{"compound": "monoclinic CrAu2F7", "space_group": "C2/m", "method": "r²SCAN+U", "density ρ [g/cm3]": 5.89, "formation energy ΔEcp relative to the most competing phases [meV/atom]": 69}
{"compound": "cubic Cu3Cl4", "space_group": "P-43m", "method": "r²SCAN+D3", "density ρ [g/cm3]": 3.89, "DOS at the Fermi level [per eV per atom]": 0.764}
{"compound": "orthorhombic VMnMgTe3", "space_group": "Amm2", "method": "r²SCAN", "density ρ [g/cm3]": 5.75, "formation energy ΔEcp relative to the most competing phases [meV/atom]": 43, "atomization energy per atom [eV/atom]": 3.45}
{"compound": "O4N3H9S2", "space_group": "P1", "system": "no spin", "method": "r²SCAN+D4", "density ρ [g/cm3]": 1.69}
{"compound": "orthorhombic Fe2K3O4Cl", "space_group": "C222", "method": "GGA-PBE", "density ρ [g/cm3]": 2.36, "formation energy ΔEcp relative to the most competing phases [meV/atom]": 207, "atomization energy per atom [eV/atom]": 4.05, "DOS at the Fermi level [per eV per atom]": 0.24}
{"compound": "orthorhombic Ti2ThSrO6", "space_group": "Pmc21", "method": "r²SCAN+U", "density ρ [g/cm3]": 6.76, "formation energy ΔEcp relative to the most competing phases [meV/atom]": 28}
{"compound": "monoclinic HfLu2CaO6", "space_group": "Pc", "system": "spin-unpolarized", "method": "r²SCAN", "density ρ [g/cm3]": 8.56, "atomization energy per atom [eV/atom]": 7.13}
{"compound": "Al3SiO5N", "space_group": "P1", "method": "r²SCAN", "density ρ [g/cm3]": 4.01, "formation energy ΔEcp relative to the most competing phases [meV/atom]": 175, "atomization energy per atom [eV/atom]": 6.21}
{"compound": "triclinic ZnSrSiO4", "space_group": "P1", "method": "GGA-PBE", "density ρ [g/cm3]": 4.13, "formation energy ΔEcp relative to the most competing phases [meV/atom]": 33, "atomization energy per atom [eV/atom]": 5.36}
{"compound": "MnPtO3", "space_group": "Pnma", "method": "r²SCAN+rVV10", "density ρ [g/cm3]": 9.35, "formation energy ΔEcp relative to the most competing phases [meV/atom]": 277, "atomization energy per atom [eV/atom]": 4.80}
{"compound": "trigonal ScNaSe2", "space_group": "P3m1", "method": "r²SCAN", "density ρ [g/cm3]": 4.07, "atomization energy per atom [eV/atom]": 4.31}
{"compound": "orthorhombic AgF2", "space_group": "Pbca", "method": "GGA-PBE", "density ρ [g/cm3]": 5.25, "formation energy ΔEcp relative to the most competing phases [meV/atom]": 7, "atomization energy per atom [eV/atom]": 2.76, "expt.": "density 5.942 g/cm³ (orthorhombic)"}
{"compound": "monoclinic BaAl2O7B2", "space_group": "Cm", "method": "r²SCAN", "density ρ [g/cm3]": 2.82, "formation energy ΔEcp relative to the most competing phases [meV/atom]": 40, "atomization energy per atom [eV/atom]": 6.49}
{"compound": "orthorhombic Pd2CsP2", "space_group": "Cmcm", "system": "spin-unpolarized", "method": "r²SCAN+rVV10", "density ρ [g/cm3]": 5.57, "atomization energy per atom [eV/atom]": 3.95, "DOS at the Fermi level [per eV per atom]": 0.279}
{"compound": "triclinic IrNi5Co", "space_group": "P1", "method": "r²SCAN", "density ρ [g/cm3]": 11.53, "formation energy ΔEcp relative to the most competing phases [meV/atom]": 10, "atomization energy per atom [eV/atom]": 5.02, "DOS at the Fermi level [per eV per atom]": 0.93}
{"compound": "triclinic BiMnO5As", "space_group": "P-1", "method": "r²SCAN+rVV10", "density ρ [g/cm3]": 6.42, "formation energy ΔEcp relative to the most competing phases [meV/atom]": 28, "atomization energy per atom [eV/atom]": 4.55}